Calculated properties

Ni2Co3Ba in #191 by PET-OMat-S (machine-learned potential) → elastic stiffness c44 36.37 GPa, Poisson's ratio from the Hill-averaged bulk and shear moduli 0.396, polycrystalline longitudinal sound velocity 3.712 km s⁻¹, polycrystalline shear wave velocity 1.543 km s⁻¹, Debye temperature from elastic constants 208.5 K
Au2LuO4 in #88 by MACE-MPA-0 (machine-learned potential) → elastic stiffness c44 49.61 GPa, Poisson's ratio from the Hill-averaged bulk and shear moduli 0.342, polycrystalline longitudinal sound velocity 4.346 km s⁻¹, polycrystalline shear wave velocity 2.132 km s⁻¹, Debye temperature from elastic constants 306.8 K
MgGeO3 in #155 by SevenNet-l3i5 (machine-learned potential) → elastic stiffness c44 88.31 GPa, Poisson's ratio from the Hill-averaged bulk and shear moduli 0.274, polycrystalline longitudinal sound velocity 7.823 km s⁻¹, polycrystalline shear wave velocity 4.364 km s⁻¹, Debye temperature from elastic constants 670.6 K; vs observed: MgGeO3 (ilmenite structure, R-3): longitudinal speed of sound 7.97 km/s (polycrystal), transverse speed of sound 4.21 km/s (polycrystal)
VPd5Si in P4/mmm by PET-OMat-S (machine-learned potential) → elastic stiffness c44 80.82 GPa, Poisson's ratio from the Hill-averaged bulk and shear moduli 0.324, polycrystalline longitudinal sound velocity 5.232 km s⁻¹, polycrystalline shear wave velocity 2.671 km s⁻¹, Debye temperature from elastic constants 360.4 K
Zn4SSeTe2 in P-4m2 by SevenNet-l3i5 (machine-learned potential) → elastic stiffness c44 30.23 GPa, Poisson's ratio from the Hill-averaged bulk and shear moduli 0.326, polycrystalline longitudinal sound velocity 4.005 km s⁻¹, polycrystalline shear wave velocity 2.034 km s⁻¹, Debye temperature from elastic constants 230.1 K
BAlPSb in #115 by PET-OMAD-S (machine-learned potential) → elastic stiffness c44 34.08 GPa, Poisson's ratio from the Hill-averaged bulk and shear moduli 0.322, Vickers hardness HV from an empirical formula 5.347 GPa, polycrystalline longitudinal sound velocity 5.675 km s⁻¹, polycrystalline shear wave velocity 2.908 km s⁻¹, Debye temperature from elastic constants 364.1 K
Mg2ZrRu4Ge in P4/mmm by MACE-MPA-0 (machine-learned potential) → elastic stiffness c44 56.72 GPa, Poisson's ratio from the Hill-averaged bulk and shear moduli 0.322, polycrystalline longitudinal sound velocity 5.421 km s⁻¹, polycrystalline shear wave velocity 2.778 km s⁻¹, Debye temperature from elastic constants 370.8 K
Yb2O2Te in #164, at 3 gigapascals by PET-OMat-S (machine-learned potential) → elastic stiffness c44 74.20 GPa, Poisson's ratio from the Hill-averaged bulk and shear moduli 0.277, polycrystalline longitudinal sound velocity 4.545 km s⁻¹, polycrystalline shear wave velocity 2.525 km s⁻¹, Debye temperature from elastic constants 321.5 K
SnFe5 in #164 by PET-OMat-S (machine-learned potential) → elastic stiffness c44 53.02 GPa, Poisson's ratio from the Hill-averaged bulk and shear moduli 0.315, polycrystalline longitudinal sound velocity 4.739 km s⁻¹, polycrystalline shear wave velocity 2.461 km s⁻¹, Debye temperature from elastic constants 348.5 K
Sn2CoPd2Au in #156 by PET-OMat-S (machine-learned potential) → elastic stiffness c44 17.84 GPa, Poisson's ratio from the Hill-averaged bulk and shear moduli 0.411, polycrystalline longitudinal sound velocity 3.665 km s⁻¹, polycrystalline shear wave velocity 1.425 km s⁻¹, Debye temperature from elastic constants 187.1 K
ScSbTe in #129 by PBEsol → elastic stiffness c44 26.69 GPa, Poisson's ratio from the Hill-averaged bulk and shear moduli 0.285, polycrystalline longitudinal sound velocity 4.251 km s⁻¹, polycrystalline shear wave velocity 2.332 km s⁻¹, Debye temperature from elastic constants 266.4 K
Al3In4As4Sb3 in #160 by PET-OMAD-S (machine-learned potential) → elastic stiffness c44 22.06 GPa, Poisson's ratio from the Hill-averaged bulk and shear moduli 0.293, Vickers hardness HV from an empirical formula 3.732 GPa, polycrystalline longitudinal sound velocity 4.103 km s⁻¹, polycrystalline shear wave velocity 2.220 km s⁻¹, Debye temperature from elastic constants 241.4 K
MgRb2H4 in #139, keeping the Cs2MgH4 lattice by MACE-MPA-0 (machine-learned potential) → elastic stiffness c44 10.61 GPa, Poisson's ratio from the Hill-averaged bulk and shear moduli 0.176, polycrystalline longitudinal sound velocity 3.569 km s⁻¹, polycrystalline shear wave velocity 2.237 km s⁻¹, Debye temperature from elastic constants 272.8 K
In7P4As3 in #160, R3m ordering, 29% unlike pairs by GFN1-xTB (tight binding) → elastic stiffness c44 16.33 GPa, Poisson's ratio from the Hill-averaged bulk and shear moduli 0.356, Vickers hardness HV from an empirical formula 2.940 GPa, polycrystalline longitudinal sound velocity 4.155 km s⁻¹, polycrystalline shear wave velocity 1.967 km s⁻¹, Debye temperature from elastic constants 219.2 K
KHgTlCl6 in P312 by PET-OMAD-S (machine-learned potential) → elastic stiffness c44 4.72 GPa, Poisson's ratio from the Hill-averaged bulk and shear moduli 0.399, polycrystalline longitudinal sound velocity 2.139 km s⁻¹, polycrystalline shear wave velocity 0.878 km s⁻¹, Debye temperature from elastic constants 94.95 K
Zn7S2Te5 in #160 by Stillinger-Weber (force field) → elastic stiffness c44 24.76 GPa, Poisson's ratio from the Hill-averaged bulk and shear moduli 0.329, polycrystalline longitudinal sound velocity 4.724 km s⁻¹, polycrystalline shear wave velocity 2.385 km s⁻¹, Debye temperature from elastic constants 269.2 K
TaHf3C2N2 in #166 by PET-OMat-S (machine-learned potential) → elastic stiffness c44 182.9 GPa, Poisson's ratio from the Hill-averaged bulk and shear moduli 0.245, polycrystalline longitudinal sound velocity 5.924 km s⁻¹, polycrystalline shear wave velocity 3.441 km s⁻¹, Debye temperature from elastic constants 499.8 K
Sn2Sr2SeS3 in #139 by PET-MAD-S 1.6 (machine-learned potential) → elastic stiffness c44 18.68 GPa, Poisson's ratio from the Hill-averaged bulk and shear moduli 0.265, polycrystalline longitudinal sound velocity 4.486 km s⁻¹, polycrystalline shear wave velocity 2.538 km s⁻¹, Debye temperature from elastic constants 280.5 K
Ni6Hf7 in #166 by SevenNet-l3i5 (machine-learned potential) → elastic stiffness c44 5.01 GPa, Poisson's ratio from the Hill-averaged bulk and shear moduli 0.421
MoAu3 in R-3m by MACE-MPA-0 (machine-learned potential) → elastic stiffness c44 25.07 GPa, Poisson's ratio from the Hill-averaged bulk and shear moduli 0.426, polycrystalline longitudinal sound velocity 3.309 km s⁻¹, polycrystalline shear wave velocity 1.189 km s⁻¹, Debye temperature from elastic constants 155.5 K
AlAuHf2 in #139 by PET-MAD-S 1.6 (machine-learned potential) → elastic stiffness c44 84.37 GPa, Poisson's ratio from the Hill-averaged bulk and shear moduli 0.317, polycrystalline longitudinal sound velocity 3.967 km s⁻¹, polycrystalline shear wave velocity 2.054 km s⁻¹, Debye temperature from elastic constants 259.9 K
AlCd3Pt4 in #139 by SevenNet-0 (machine-learned potential) → elastic stiffness c44 36.72 GPa, Poisson's ratio from the Hill-averaged bulk and shear moduli 0.449, polycrystalline longitudinal sound velocity 3.507 km s⁻¹, polycrystalline shear wave velocity 1.067 km s⁻¹, Debye temperature from elastic constants 140.9 K
Ga2AuTa in #123 by PET-OMat-S (machine-learned potential) → elastic stiffness c44 51.71 GPa, Poisson's ratio from the Hill-averaged bulk and shear moduli 0.371, polycrystalline longitudinal sound velocity 3.869 km s⁻¹, polycrystalline shear wave velocity 1.750 km s⁻¹, Debye temperature from elastic constants 230.3 K
CdSr4S5 in #87 by PET-MAD-S 1.6 (machine-learned potential) → elastic stiffness c44 26.22 GPa, Poisson's ratio from the Hill-averaged bulk and shear moduli 0.254, polycrystalline longitudinal sound velocity 4.998 km s⁻¹, polycrystalline shear wave velocity 2.871 km s⁻¹, Debye temperature from elastic constants 320.0 K
NiAlO3 in #161 by MACE-MPA-0 (machine-learned potential) → elastic stiffness c44 63.02 GPa, Poisson's ratio from the Hill-averaged bulk and shear moduli 0.330, polycrystalline longitudinal sound velocity 7.521 km s⁻¹, polycrystalline shear wave velocity 3.790 km s⁻¹, Debye temperature from elastic constants 604.8 K
Ba3In2O5Se in P4/mmm by SevenNet-0 (machine-learned potential) → elastic stiffness c44 18.43 GPa, Poisson's ratio from the Hill-averaged bulk and shear moduli 0.336, polycrystalline longitudinal sound velocity 4.023 km s⁻¹, polycrystalline shear wave velocity 2.001 km s⁻¹, Debye temperature from elastic constants 246.9 K
W3HfN2 in #99 by PET-OMat-S (machine-learned potential) → elastic stiffness c44 121.6 GPa, Poisson's ratio from the Hill-averaged bulk and shear moduli 0.301, polycrystalline longitudinal sound velocity 5.318 km s⁻¹, polycrystalline shear wave velocity 2.838 km s⁻¹, Debye temperature from elastic constants 403.8 K
Sr4MgTe5 in I4/mmm by MACE-MPA-0 (machine-learned potential) → elastic stiffness c44 16.98 GPa, Poisson's ratio from the Hill-averaged bulk and shear moduli 0.243, polycrystalline longitudinal sound velocity 3.735 km s⁻¹, polycrystalline shear wave velocity 2.175 km s⁻¹, Debye temperature from elastic constants 217.8 K
Co3RhNb2 in #166 by MACE-MPA-0 (machine-learned potential) → elastic stiffness c44 76.23 GPa, Poisson's ratio from the Hill-averaged bulk and shear moduli 0.353, polycrystalline longitudinal sound velocity 5.893 km s⁻¹, polycrystalline shear wave velocity 2.812 km s⁻¹, Debye temperature from elastic constants 395.8 K
Mo2Ni2Si3Ge in #99 by PET-OMat-S (machine-learned potential) → elastic stiffness c44 41.34 GPa, Poisson's ratio from the Hill-averaged bulk and shear moduli 0.401, polycrystalline longitudinal sound velocity 5.423 km s⁻¹, polycrystalline shear wave velocity 2.207 km s⁻¹, Debye temperature from elastic constants 314.9 K
Mn4SiC2As in P-6m2 by PET-OMat-S (machine-learned potential) (remark: not the ground state) → elastic stiffness c44 7.91 GPa, Poisson's ratio from the Hill-averaged bulk and shear moduli 0.414, polycrystalline longitudinal sound velocity 5.310 km s⁻¹, polycrystalline shear wave velocity 2.034 km s⁻¹, Debye temperature from elastic constants 308.3 K
BiAlZn2O6 in #146 by MACE-MPA-0 (machine-learned potential) → elastic stiffness c44 65.25 GPa, Poisson's ratio from the Hill-averaged bulk and shear moduli 0.318, polycrystalline longitudinal sound velocity 6.260 km s⁻¹, polycrystalline shear wave velocity 3.233 km s⁻¹, Debye temperature from elastic constants 482.2 K